Task: estimate the RPBE on r2SCAN+rVV10 geometries result for a short-circuited Ru(0001)/ZrO2(111)/Ru(0001) capacitor with a polar Pca2_1 film (6 cation planes thick, hcp Ru strained to fit the film, abrupt single-domain model, polarization counted from cubic fluorite, with 1/2 N added for each outermost cation at its top interface, polarized away from the top interface) (remark: not checked against measurements; includes any change in the interface's reconstruction).
Answer: ΔE(stoichiometric → N-rich interface), with N taken from N2 at 0 K, uncorrected 0.09 eV per N added

Task: estimate the LAK on r2SCAN geometries result for anatase TiO2 (I41/amd) containing 4.6×10²⁰ cm⁻³ substitutional Ce on Ti sites (1.56% site fraction) (neutral dopants in a periodic supercell, undoped r2SCAN lattice parameters, without SOC) (remark: not checked against measurements).
Answer: mean energy of the Ce f level in the conduction band (above the valence band edge) 3.22 eV, bottom of the Ce f level in the conduction band (above the valence band edge) 2.90 eV, top of the Ce f level in the conduction band (above the valence band edge) 3.43 eV, filling of the Ce f level in the conduction band 0.0 % and share on Ce of the Ce f level in the conduction band 72 %

Q: What does RPBE//rev-vdW-DF2 give for the reaction AlH(Cp)* → AlH* + (Cp)* on Al-terminated NiAl(100) (remark: this method puts whole depositions too far uphill; an adsorbate's ring lies on the surface, and has nearly left its metal)?
A: The energy change of the surface reaction, each species adsorbed on its own is -0.92 eV.

Task: estimate the rev-vdW-DF2 result for the band of the rock of CH3 bonded to three Ru (the higher in wavenumber of 2 such; one mode per cell) at the reacting site after the step OMe* → O* + CH3* (earlier: OMe is adsorbed alone) on adsorbate-free Ru(0001) (1.0 nm² supercell) (remark: not checked against measurements; the product may have lower forms).
Answer: IR intensity per cell with the field normal to the surface 0.0 km/mol

Task: estimate the r2SCAN on r2SCAN+rVV10 geometries result for an O atom (bonded to H and C, and to W of the surface) of intact adsorbed CF3COOH on adsorbate-free W(110) (adsorbate coverage of 0.88 per nm²).
Answer: net Bader charge of the oxygen atom in the ground state -1.20 e, O Bader charge (core-hole state, incl. hole charge) -0.86 e and ΔN_Bader of the adsorbate (core-hole state minus ground state, overestimates charge transfer) 0.51

Q: What does r2SCAN+rVV10 give for the removal of one surface atom as GeCl(g) on initially bare Si0.5Ge0.5(100), with buckled dimers (p(2×2)), after adsorbing 4.9 Cl per nm² (1.23 nm² cell) (remark: not checked against measurements; an upper bound; one random arrangement of the alloy)?
A: The removal energy at the easiest site found, with any ligands taken from the surface is 4.94 eV.

Task: estimate the DD-r2SCAN result for Ta_Hf-Sc_Hf in monoclinic hafnium oxide (space group P2_1/c) (lowest-energy configuration for each charge state) (remark: not checked against measurements).
Answer: relaxation volume at charge +1, Fermi level at the top of the valence band -3.7 Å^3 and charge-state +1 relaxation volume, Fermi level pinned to the conduction band edge -2.5 Å^3

Task: estimate the RPA+rSE@PBEsol//r2SCAN+rVV10 result for MoOCl4 on clean Ge(100)-p(2×2) with buckled dimers (0.78 intact molecules per nm²) (remark: not checked against measurements; at best metastable, as a reacted form is lower in r2SCAN+rVV10).
Answer: adsorption energy (negative if bound) -2.64 eV

Task: estimate the r2SCAN + defect scattering theory result for Vac_Sc-O_i in ScSi (scandium monosilicide) (space group Cmcm) (in a hole beside the vacant site) (remark: not checked against measurements; another form may be the real one).
Answer: orientationally averaged specific residual resistivity (dilute limit) 67.8 μΩ cm per at.%, a-axis residual resistivity per atomic percent in the dilute limit 102 μΩ cm per at.%, b-axis residual resistivity per atomic percent in the dilute limit 85.6 μΩ cm per at.% and residual resistivity increase per at.% of defects along [001], dilute limit 15.9 μΩ cm per at.%

Q: What does RPBE//r2SCAN+rVV10 give for the reaction SiH2(NEt2)2 → SiH2(NEt2)* + NEt2* (dissociative adsorption) on bare β-Si3N4(0001) (1.50 nm² surface cell) (remark: r2SCAN+rVV10 missed its lab check on barriers; other bonds change too)?
A: The reverse barrier is 3.59 eV.

Task: estimate the HISS result for Zn_Si-Al_Si in diamond cubic silicon (space group Fd-3m) (μ_tot(q = 0) = 1 μB, μ_tot(q = -1) = 0 μB) (remark: this method missed its lab check).
Answer: trap level E_t − E_v (0/-1) 0.29 eV and trap depth E_c − E_t (0/-1) 1.13 eV

Task: estimate the DFT-r2SCAN result for Fe on Zr's site in ZrO2 (space group P42/nmc) (remark: this charge state isn't settled).
Answer: net atomic charge of Fe from Bader analysis, defect charge state +6 1.97 e, net atomic charge of Fe from Bader analysis, defect charge state +5 2.01 e, net atomic charge of Fe from Bader analysis, defect charge state +3 1.93 e and net atomic charge of Fe from Bader analysis, defect charge state -4 0.68 e

Q: What does B2GP-PLYP-D3(BJ)//ωB97X-D3(BJ) give for the gas-phase ion-pair formation e⁻ + VEt4 → VEt3⁺ (rearranged) + C2H5⁻ + e⁻ (remark: not checked against measurements; spin-contaminated)?
A: The thermochemical threshold at 0 K is 8.62 eV.

Task: estimate the r2SCAN+rVV10 result for the reaction SiH2(g) → SiH2* (addition to dangling bonds; the Si atom bridges the two sites) at two bonded surface atoms (bare C and bare C) on diamond (110) face with all other surface sites capped by H atoms (surface cell area 1.07 nm²) (remark: a structure isn't fully relaxed; one of the step's bonds has already formed).
Answer: zero-point vibrational contribution to ΔE_ads in the pre-reaction state 0.16 eV

Task: estimate the harmonic transition-state theory on optB88-vdW//rev-vdW-DF2 result for the reaction Al(CH3)3* → Al(CH3)2* + CH3* on Mo(321) precovered with 7.2 Cl per nm² (1.11 nm² cell) (remark: the same calculation in rev-vdW-DF2 missed its lab check on clean surfaces' barriers; an adsorbed state may be short-lived; the layer rearranges into a higher form than its reference, and a lower one may exist; may be too fast, as any rise to the separated fragments isn't counted).
Answer: log10 of the rate constant of the forward reaction in s⁻¹ at 200 °C 13.0, log10 of the rate constant of the forward reaction in s⁻¹ at 300 °C 13.1 and log10 of the rate constant of the forward reaction in s⁻¹ at 400 °C 13.1

Task: estimate the optB86b-vdW result for a MoS2 monolayer on a polar CuInP2S6 monolayer (cells: 2×2 on 1×1, strained to fit: polar layer, polar-layer dipole: away from MoS2, contact side: Cu-free) (remark: not checked against measurements; this method probably binds layers somewhat too strongly).
Answer: interlayer binding energy E_b 19.44 meV/Å^2

Task: estimate the DFT-r2SCAN result for Vac_Al-C_Al in α-alumina (charge +2, C1 but nearly C3 symmetry, local vibrational mode: the 2nd highest of 3) (remark: its lab check passed, but had no case like this; the ground state's spin is unsure; a nearby empty level may soften the modes too much).
Answer: ¹²C→¹³C isotope shift of the harmonic frequency for the defect's C atom -42.2 cm-1

Q: What does ωB97M-V/C-PCM//B3LYP-D4 give for Ge–O bond cleavage in GeF3-OSiH3 (a cluster model of SiGe oxide) by HF in aqueous solution (3 added explicit waters, c(etchant) = 1 mol/L, along the associative path) (remark: this method missed its lab check; the change with temperature is unreliable)?
A: The log10 of the Eyring rate constant per bond (s⁻¹) at 80 °C and 1 M etchant is 5.8.

Task: estimate the RPBE on rescaled r2SCAN geometries result for a free-standing 3.03 nm thick (0001) film of TaN (space group P-6m2) (21 atomic layers, both faces Ta-terminated) (remark: functionals differ widely on its moments).
Answer: density of states at the Fermi level 0.180 states/(eV atom)

Task: estimate the harmonic transition-state theory on r2SCAN+rVV10//rev-vdW-DF2 result for the C54-TiSi2(111) surface step SiH3Cl(a) → SiH3(a) + Cl(a) (Si-terminated, 3.7 N(CH3)2/nm² preadsorbed) (1.36 nm² surface supercell) (remark: the same calculation in rev-vdW-DF2 missed its lab check on clean surfaces' barriers; an adsorbed state may be short-lived; it may split as it lands; the layer rearranges into a higher form than its reference, and a lower one may exist).
Answer: log10 of the rate constant of the forward reaction in s⁻¹ at 200 °C 2.8, log10 of the rate constant of the forward reaction in s⁻¹ at 300 °C 4.1 and log10 of the rate constant of the forward reaction in s⁻¹ at 400 °C 5.1

Task: estimate the r2SCAN+rVV10 with PBEsol's Born charges and ε∞ result for a B1-MgO/B1-ZnO (111) superlattice (single R-3m domain at 0 K, 1 then 1 cation planes repeated, cell clamped at its stress-free dimensions, pseudocubic axes c ≥ b ≥ a) (remark: not checked against measurements; r2SCAN+rVV10 misses the rise in permittivity seen in real (Be,Mg)O films).
Answer: minimum principal static relative permittivity 13.2, intermediate principal static relative permittivity 15.3 and maximum principal static relative permittivity 15.3

Task: estimate the DFT-r2SCAN result for Ca:Hf0.5Zr0.5O2, monoclinic P21/c, with Ca on 3.12% of cation sites, compensating V_O on 1.56% and uncompensated V_O on 1.56% of O sites (fully relaxed, single Zr16Hf15CaO62 SQS) (remark: not checked against measurements).
Answer: mean static relative permittivity at constant strain 18.8, average ion-clamped dielectric constant ε_∞ 4.83, lowest eigenvalue of the clamped static dielectric tensor 15.8, middle eigenvalue of the static dielectric tensor at fixed strain 19.7 and largest principal static dielectric constant at fixed strain 21.0

Q: What does transition-state theory on PBEsol with r2SCAN+rVV10's prefactor give for a single Cu adatom at a close-packed step of Pt(100) (remark: the same calculation in r2SCAN+rVV10 missed its lab check on barriers)?
A: The terrace diffusion hop rate per path at 25 °C is 0.025 s⁻¹, the terrace diffusion hop rate per path at 100 °C is 18 s⁻¹, the terrace diffusion hop rate per path at 250 °C is 32000 s⁻¹ and the terrace diffusion hop rate per path at 400 °C is 2e+06 s⁻¹.

Task: estimate the DFT-r2SCAN result for an Ti atom dissolved interstitially in amorphous Ni60Nb40 (atom relaxed after insertion at the largest voids, unweighted mean over sites) (remark: a learned potential made the glass).
Answer: q_Bader(Ti) at the energy minimum 1.17 e, volume enclosed by the zero-flux surfaces around Ti at its equilibrium site 9.9 Å^3, atomic magnetic moment of Ti at a local energy minimum 0 μ_B and equilibrium distance between Ti and the closest atom 2.30 Å

Q: What does r2SCAN ΔSCF on r2SCAN+rVV10 geometries give for a Br atom (in Br2Si; bonded to Si) of reacted SiBr4 (split into Br2Si (on Ir and O) and 2 × Br (on Ir)) on p(2×2)-O/Ir(111) (0.25 ML, fcc hollow) (adsorbate coverage of 0.98 per nm²) (remark: its lab check passed, but had no case like this; other products may be lower)?
A: The BE(Br 3d5/2) relative to the Fermi edge with single-line experimental calibration is 68.83 eV.

Task: estimate the HSE06 on r2SCAN+rVV10 geometries result for layered hexagonal (held flat) GaN with Zn on 8.33% of the cation sites and Ti on 8.33% of the cation sites (clamped to the wurtzite phase's (0001) plane at 0% biaxial strain, one quasi-random Ga40Zn4Ti4N48 cell) (remark: this method missed its lab check).
Answer: computed electronic band gap (counting any defect levels) 2.94 eV

Task: estimate the RPBE on rescaled r2SCAN geometries result for a freestanding 2.94 nm (110) film of MoSi2 (molybdenum disilicide) (space group I4/mmm) (13-atomic-layer slab, ordered H adsorption on the top side at a coverage of 5.6 × 10¹⁴ atoms/cm², conduction along [1-1-1] at 300 K) (remark: not checked against measurements).
Answer: ballistic electrical conductance per unit width with a rigid -0.2 eV shift of the Fermi level 8.91 G₀/nm, ballistic electrical conductance per unit width with a rigid -0.1 eV shift of the Fermi level 7.92 G₀/nm, ballistic electrical conductance per unit width with a rigid +0.1 eV shift of the Fermi level 8.19 G₀/nm and ballistic electrical conductance per unit width with a rigid +0.2 eV shift of the Fermi level 8.07 G₀/nm

Q: What does DFT-r2SCAN give for an N vacancy with added H near the interface of Si3N4 on the polar faces of GaN (interface 1 between GaN (Ga face, (0001)) and amorphous Si3N4, 1.2 Å into the Si3N4) (remark: one site in one model; not checked against measurements)?
A: The E_b,H (positive if bound) w.r.t. interstitial H 1.8 Å into amorphous Si3N4 at E_F = E_C(GaN) is 0.17 eV.

Task: estimate the HSE06 on r2SCAN geometries result for an O atom (bonded to 2 In and 2 Zn; 3.73 Å from the defect) at interstitial H (charge -1; as a hydroxyl; nearest metals Zn at 2.3 Å, Zn at 2.5 Å, In at 2.8 Å, Zn at 3.3 Å and In at 3.3 Å) in amorphous In-Zn-O with In:Zn = 1:1 (remark: such values missed their lab check; a learned potential made the glass; it may ionize in a larger cell; metals trap two of the electrons, and in HSE06 such forms are almost never as stable as charge +1).
Answer: ¹⁷O quadrupolar coupling constant C_Q -3.34 MHz

Task: estimate the DFT-r2SCAN result for Os on Sn's site in rutile SnO2 (space group P42/mnm) (net spin 0 μB at charge +2 and 1 μB at charge +1, in a metastable form at charge +1) (remark: such energies were too low in their lab check).
Answer: photon energy of vertical emission on electron capture at charge +2, if radiative 0.57 eV and vertical excitation energy from the VBM to the defect level, initial charge state +2 1.21 eV

Q: What does DFT-r2SCAN give for O_P-Cd_Ga in zinc-blende gallium phosphide (lowest-energy configuration for each charge state) (remark: not checked against measurements)?
A: The relaxation volume at charge -2, Fermi level at the top of the valence band is -4.8 Å^3, the charge-state -2 relaxation volume, Fermi level pinned to the conduction band edge is 1.3 Å^3, the minimum dE_f/dε over defect orientations for biaxial tensile strain in the (001) plane, q = -2, E_F at the VBM is -23 meV/%, the maximum dE_f/dε over defect orientations for biaxial tensile strain in the (001) plane, q = -2, E_F at the VBM is 137 meV/%, the lowest slope of formation energy vs. tensile strain among defect orientations, uniaxial stress along [110], charge -2, Fermi level at the valence band maximum is -49 meV/% and the formation energy change per unit tensile strain under [110] uniaxial stress, highest value over orientations, q = -2, E_F at the valence band maximum is 67 meV/%.

Task: estimate the HSE06 on r2SCAN geometries result for an O atom (bonded to 1 Ga and 3 Zn at 1.84 to 2.07 Å) in amorphous Ga-Zn-O with Ga:Zn = 1:5 (quenched, defect-free, sample ID 4) (remark: such values missed their lab check; a learned potential made the glass).
Answer: ¹⁷O quadrupolar coupling constant C_Q 3.14 MHz